DFT results

crystal & symmetry & system & theory & result \\
\hline
MnS$_{2}$Zn & #8 & - & PBEsol & lattice parameter a 6.488 angstrom; cell length b 3.813 angstrom; lattice constant c 6.670 angstrom; mass density 3.922 g cm⁻³; average nearest-neighbor distance ⟨d$_{NN}$⟩ 2.306 angstrom; conventional unit-cell parameter β 108.8 degrees \\
CuPtSn$_{2}$ & #164 & (0001) in-plane biaxial strain of +0.8% & PBEsol & lattice parameter a 4.162 angstrom; lattice constant c 5.176 angstrom; mass density 10.61 g cm⁻³; average nearest-neighbor distance ⟨d$_{NN}$⟩ 2.658 angstrom; minimum first-shell coordination distance d$_{min}$ of Cu 2.588 angstrom; d$_{max}$ from Cu to its first coordination shell 2.727 angstrom \\
Ba2Mg3MnCd4 & P4/nmm & - & PBE & lattice parameter a 4.737 angstrom; lattice constant c 25.80 angstrom \\
AlGa$_{2}$Sb$_{3}$ & #119 & - & PBEsol & lattice parameter a 4.343 angstrom; lattice constant c 18.34 angstrom; mass density 5.105 g cm⁻³; average nearest-neighbor distance ⟨d$_{NN}$⟩ 2.653 angstrom; minimum first-shell coordination distance d$_{min}$ of Ga 2.649 angstrom; d$_{max}$ from Ga to its first coordination shell 2.652 angstrom \\